r2SCAN+rVV10 predicts that an inhibitor layer of ethanol (bound by EtOH → C2H5O* + ½ H2) on bare Mo(110) slab (1.54 nm² cell, 0.7 molecules per nm²) has a work function Φ of 4.31 eV.

r2SCAN meta-GGA gives an unsupported (100) film with a thickness of 3.01 nm, made of cubic wolfram (space group Im-3m, no. 229) (19 atomic layers) (remark: this method missed its lab check on elements' work functions) a work function of 4.07 eV.

rev-vdW-DF2 gives atomic O adlayer on Ir(211) (1.09 nm² cell) a Φ at 14.6 adsorbates per nm² of 7.11 eV, a mean Bader partial charge summed over each adsorbate, at 14.6 adsorbates per square nanometer of -0.69 e, a Φ at 16.4 adsorbates per nm² of 7.49 eV and a mean Bader partial charge summed over each adsorbate, at 16.4 adsorbates per square nanometer of -0.68 e.

PBEsol on rescaled r2SCAN geometries gives a freestanding [0001]-oriented nanowire, 1.5 nm in diameter, of hexagonal osmium (space group P63/mmc, no. 194) (54 atoms per repeat) (remark: this method missed its lab check on elements' work functions) a work function of 5.08 eV.

rev-vdW-DF2 gives an adlayer of (CH3)3CN on the Si-terminated (110) surface of Mo3Si (2.03 nm² cell) a Φ at 2.0 adsorbates per nm² of 3.80 eV, a mean Bader partial charge summed over each adsorbate, at 2.0 adsorbates per square nanometer of -1.19 e, a Φ at 2.5 adsorbates per nm² of 3.65 eV, a mean Bader partial charge summed over each adsorbate, at 2.5 adsorbates per square nanometer of -1.20 e, a Φ at 3.0 adsorbates per nm² of 3.56 eV and a mean Bader partial charge summed over each adsorbate, at 3.0 adsorbates per square nanometer of -1.21 e.

r2SCAN+rVV10 gives single Pd atom on free-standing graphene with a six-atom vacancy (one ring removed) whose 6 edge atoms are substituted by N (where it lands, in a periodic sheet of 66 atoms) a work function on the side with the atom of 4.07 eV.

r2SCAN meta-GGA predicts that a freestanding [0001]-oriented nanowire, 0.44 nm in diameter, of hexagonal tantalum(III) nitride (space group P-6m2, no. 187) (4 atoms per repeat, as Ta2N2) (remark: this method missed its lab check on elements' work functions; magnetic here, unlike the bulk, perhaps spuriously) has a work function of 4.73 eV.

PBEsol on rescaled r2SCAN geometries predicts that an unsupported (100) film with a thickness of 1.84 nm, made of cubic scandium trialuminide (space group Pm-3m, no. 221) (9 atomic layers, both faces Al-terminated) (remark: this method missed its lab check on elements' work functions) has a work function of 4.41 eV.

rev-vdW-DF2 predicts that a layer of adsorbed C6H6 on Si/Ti-terminated C54-phase TiSi2(131) (lattice parameters a < b < c) (1.11 nm² cell) has a Φ at 0.9 adsorbates per nm² of 3.85 eV, a mean Bader partial charge summed over each adsorbate, at 0.9 adsorbates per square nanometer of -0.35 e, a Φ at 1.8 adsorbates per nm² of 3.58 eV, a mean Bader partial charge summed over each adsorbate, at 1.8 adsorbates per square nanometer of -0.24 e, a Φ at 2.7 adsorbates per nm² of 3.15 eV and a mean Bader partial charge summed over each adsorbate, at 2.7 adsorbates per square nanometer of -0.18 e.

rev-vdW-DF2 predicts that an adlayer of COD on Cu(111) (1.41 nm² cell, cod: 1,5-cyclooctadiene) has a Φ at 0.7 adsorbates per nm² of 4.37 eV, a mean Bader partial charge summed over each adsorbate, at 0.7 adsorbates per square nanometer of 0.02 e, a Φ at 1.4 adsorbates per nm² of 4.17 eV and a mean Bader partial charge summed over each adsorbate, at 1.4 adsorbates per square nanometer of -0.01 e.

r2SCAN+rVV10 gives pseudomorphic Cu on Al(100) (3 monolayers) a work function Φ of 4.48 eV, a nearest-neighbour distance between first-layer atoms and substrate Al atoms of 2.53 Å, a size of the outermost atomic layer's Hirshfeld spin moment, per atom of 0.00 Bohr magnetons and a d-band center of the topmost atomic layer (EF = 0) of -2.31 eV.

rev-vdW-DF2 predicts that an adsorbed SiH3 layer on Si-terminated h-MoSi2(10-11) (1.07 nm² cell) has a Φ at 0.9 adsorbates per nm² of 4.86 eV, a mean Bader partial charge summed over each adsorbate, at 0.9 adsorbates per square nanometer of -0.15 e, a Φ at 2.8 adsorbates per nm² of 4.50 eV, a mean Bader partial charge summed over each adsorbate, at 2.8 adsorbates per square nanometer of -0.17 e, a Φ at 3.7 adsorbates per nm² of 4.55 eV and a mean Bader partial charge summed over each adsorbate, at 3.7 adsorbates per square nanometer of -0.04 e.

rev-vdW-DF2 predicts that the Rh(111) surface with adsorbed 1,3-cyclohexadiene (1.57 nm² cell, chd: 1,3-cyclohexadiene) (remark: a forced packing, past saturation) has a Φ at 3.2 adsorbates per nm² of 3.80 eV and a mean Bader partial charge summed over each adsorbate, at 3.2 adsorbates per square nanometer of -0.23 e.

rev-vdW-DF2 gives an adlayer of NO on the Si-terminated (111) surface of CoSi2 (1.12 nm² cell) (remark: the surface itself rearranges; lies above a mixture of thinner and denser layers in rev-vdW-DF2) a Φ at 3.6 adsorbates per nm² of 5.57 eV, a mean Bader partial charge summed over each adsorbate, at 3.6 adsorbates per square nanometer of -1.83 e, a Φ at 5.4 adsorbates per nm² of 5.85 eV and a mean Bader partial charge summed over each adsorbate, at 5.4 adsorbates per square nanometer of -1.73 e.

PBEsol on rescaled r2SCAN geometries predicts that an unsupported (10-10) film with a thickness of 0.47 nm, made of hexagonal elemental ruthenium (space group P63/mmc, no. 194) (4 atomic layers, both faces Ru-terminated and cut 0.78 Å above the next layer) (remark: this method missed its lab check on elements' work functions) has a work function of 5.00 eV.

rev-vdW-DF2 gives atomic fluorine adsorbed as a layer on Si-terminated NbSi2(10-12) (1.53 nm² cell) (remark: the surface itself rearranges) a Φ at 7.8 adsorbates per nm² of 5.63 eV, a mean Bader partial charge summed over each adsorbate, at 7.8 adsorbates per square nanometer of -0.85 e, a Φ at 9.8 adsorbates per nm² of 5.68 eV, a mean Bader partial charge summed over each adsorbate, at 9.8 adsorbates per square nanometer of -0.85 e, a Φ at 11.7 adsorbates per nm² of 5.76 eV and a mean Bader partial charge summed over each adsorbate, at 11.7 adsorbates per square nanometer of -0.84 e.